DFT results

r²SCAN+rVV10 gives the reaction Al(CH3)3(g) → Al(CH3)2* + CH3* (dissociative adsorption; Al(CH3)2 goes to the Sb atom and CH3 to the Ga atom) at two bonded surface atoms (bare Ga and bare Sb) on clean GaSb(110) (1.58 nm² cell) a Al-Sb distance at the transition state (a bond that the reaction forms) of 2.64 Å, a C-Ga distance at the transition state (a bond that the reaction forms) of 2.02 Å, a Al-C distance at the transition state (a bond that the reaction breaks) of 2.76 Å and a lower bound on the transition state's imaginary frequency of 49 cm-1.